DFT results

r2SCAN-D4//ωB97X-D3(BJ) run on gas-phase reaction MoOF4 + cyclo[OSiH2OSiH2] → MoO(OSiH2OSiH2F)F3, second reactant: a molecular model of a siloxane ring of two Si; surface modeled: silica (remark: not checked against measurements; the new group bends back onto the metal, which a surface may not allow) finished: enthalpy change from reactants to products at 298 K = -183.5 kJ mol⁻¹
DD-RSH-CAM run on anatase titanium dioxide (space group #141), interstitial boron atom (remark: a lower state may be missing; this method missed its lab check) finished: highest stable charge state = 3 e, minimum stable charge state = 0.00 e
harmonic transition-state theory on optB88-vdW//rev-vdW-DF2 run on dissociation of adsorbed Al(CH3)Br into adsorbed Al(CH3) and Br on Mo(111) (remark: the same calculation in rev-vdW-DF2 missed its lab check on barriers) finished: base-10 logarithm of the forward reaction rate constant in s⁻¹ at 200 °C = 11.3, base-10 logarithm of the forward reaction rate constant in s⁻¹ at 300 °C = 11.5, base-10 logarithm of the forward reaction rate constant in s⁻¹ at 400 °C = 11.6, log10 of the reverse reaction rate per site in s⁻¹ at unit coverages and 300 °C = 8.0
scalar-relativistic r2SCAN run on Sr–Au pair (neutral atoms, isolated), lowest electronic state found, spin-unrestricted finished: ⟨S²⟩ at 1.4 Å = 0.76, ⟨S²⟩ at 1.5 Å = 0.76, ⟨S²⟩ at 1.6 Å = 0.75, ⟨S²⟩ at 1.8 Å = 0.75, ⟨S²⟩ at 2 Å = 0.75, ⟨S²⟩ at 2.2 Å = 0.75
HSE06 on r2SCAN geometries run on InGaZnO4 with an amorphous structure, Ga atom (bonded to 4 O at 1.83 to 1.93 Å), defect-free, quenched sample 4 (remark: such values missed their lab check; a learned potential made the glass) finished: ⁷¹Ga quadrupolar coupling constant C_Q = 20.4 MHz
DFT-r2SCAN run on Co_Ni at the (110) twin boundary of MnP-type NiSi, most stable site, one solute atom per 0.68 nm² finished: r_min(Co–Si) measured from the solute = 2.26 Å, r_min(Co–Ni) measured from the solute = 2.62 Å, q_Bader of the Co solute = -0.67 e, V_Vor(Co solute) = 10.9 Å³
a collision-limit estimate on r2SCAN-D4//PBE0-D3(BJ) run on gas-phase reaction Ni(C2Me2)(CO)3 → Ni(C2Me2)(CO)2 + CO, C2Me2: 2-butyne (remark: not checked against measurements) finished: log10 of the upper-bound first-order rate constant (s⁻¹) in the high-pressure limit at 200 °C = 9.8, log10 of the upper-bound first-order rate constant (s⁻¹) in the high-pressure limit at 300 °C = 11.0, log10 of the upper-bound first-order rate constant (s⁻¹) in the high-pressure limit at 400 °C = 11.8
HSE06 ΔSCF on r2SCAN geometries run on amorphous In-Ga-Zn oxide (In:Ga:Zn = 2:1:3), Zn atom (neighbours O at 1.96, 1.97, 1.97 and 1.98 Å; nearest metal Zn at 2.72 Å), defect-free, quenched sample 1 (remark: not checked against measurements; a learned potential made the glass) finished: Zn 2p BE shift vs. mean Zn BE of the defect-free film = 0.13 eV
RPBE//r2SCAN+rVV10 run on α-quartz SiO2(0001) surface with 9.7 geminal OH groups per nm², etch step (*O)Si(OH)3 + H2O(g) + H2O(g) → *OH + H2O(g) + Si(OH)4(g) (H2O breaking the last Si-O back bond, with a second H2O as the proton's relay; once the site has reacted with 1 H2O), 1.44 nm² cell (remark: r2SCAN+rVV10 missed its lab check on barriers; a higher saddle may lie on the way) finished: ΔE‡ relative to the adsorbed reactants = 2.77 eV, saddle-point energy relative to the separated-reactant asymptote = 2.30 eV, reverse activation energy relative to the adsorbed products = 2.79 eV
DD-PBE0 run on Si self-diffusion along the Σ5 (310)[001] symmetric tilt grain boundary in diamond-cubic Si, charge 0 (remark: not checked against measurements; not relaxed in its magnetic state) finished: Si vacancy formation energy = 2.24 eV
LDA on rescaled PBEsol geometries run on TiN (titanium nitride) (space group #225), square-microfaceted, densely packed step (type A) on the (111) surface, terminated by N atoms,, unreconstructed, one layer high, from the vicinal (113) surface with terraces 4.3 Å wide, lowest-energy edge termination in PBEsol at midway chemical potentials, whose least coordinated atom is N with 3 neighbours, with 0.33 fewer N atoms per period than the crystal and its terraces would have (remark: the same calculation in r2SCAN+rVV10 missed its lab check; the unreconstructed terrace may be unstable against steps) finished: formation energy per step period at the center of the chemical potential range bounded by the pure elements = -671 meV, formation energy per unit length of step edge (chemical potentials centered between the pure-element bounds) = -227.0 meV/Å, step formation energy per period in the Ti-rich limit (μ_Ti of pure Ti) = -1397 meV, step formation energy per period in the N-rich limit (μ_N of pure N) = 55 meV
PBEsol + Landauer transport run on W at the (10-13)[1-210] symmetric tilt grain boundary in hcp Ru, substituting for Ru, 4.5 solute atoms per nm² (remark: the same calculation in r2SCAN missed its lab check on pure metals' clean boundaries; may not be converged) finished: increase in resistance-area product over the clean boundary = 0.090 fΩ m², AR = 0.410 fΩ m², electron reflection coefficient R (mean) = 41.7 %, Landauer G/A = 1.018 ×10¹⁵ S/m²